First-principles data

Crystal, Space group, Theory, Result
ordered Mg0.5Hg0.5Te, #31, r2SCAN+rVV10, magnitude of e²qQ/h at the Hg site 15.5 MHz; highest nuclear quadrupole resonance frequency of mercury 8.27 MHz
Cu1 O6 Os1 Yb2, #12, r2SCAN+U, magnitude of e²qQ/h at the Os site 272 MHz; highest nuclear quadrupole resonance frequency of osmium 140 MHz
MgHgSn2As4, I-4, r2SCAN+rVV10, magnitude of e²qQ/h at the Hg site 27.6 MHz; highest nuclear quadrupole resonance frequency of mercury 13.8 MHz
Al4 Ir1 La1, #51, r²SCAN, magnitude of e²qQ/h at the Ir site 227 MHz; highest nuclear quadrupole resonance frequency of iridium 113 MHz
Au2 Ga3 Sc3, #189, r²SCAN, magnitude of e²qQ/h at the Au site 137 MHz; highest nuclear quadrupole resonance frequency of gold 68.3 MHz
Ir1 Sr1 Zn2, #63, r²SCAN, magnitude of e²qQ/h at the Ir site 186 MHz; highest nuclear quadrupole resonance frequency of iridium 93.5 MHz
Ag1 B1 Pt2, #63, r²SCAN, magnitude of e²qQ/h at the B site 0.273 MHz; highest nuclear quadrupole resonance frequency of boron 0.138 MHz
SrCa2Zn, Immm, r²SCAN, magnitude of e²qQ/h at the Ca site 1.57 MHz; highest nuclear quadrupole resonance frequency of calcium 0.336 MHz; electric field gradient asymmetry η at the zinc nucleus 0.44
Cu3 Ir1 Mg2, #166, r²SCAN, magnitude of e²qQ/h at the Ir site 675 MHz; highest nuclear quadrupole resonance frequency of iridium 338 MHz
Ca8 Mg1 Zn2, #12, r²SCAN, magnitude of e²qQ/h at the Zn site 9.65 MHz; highest nuclear quadrupole resonance frequency of zinc 2.89 MHz
PdAu2Te6, P-31m, r2SCAN+rVV10, magnitude of e²qQ/h at the Au site 65.3 MHz; highest nuclear quadrupole resonance frequency of gold 32.7 MHz
Au2 Cu2 Zn3, #166, r²SCAN, magnitude of e²qQ/h at the Au site 37.2 MHz; highest nuclear quadrupole resonance frequency of gold 18.6 MHz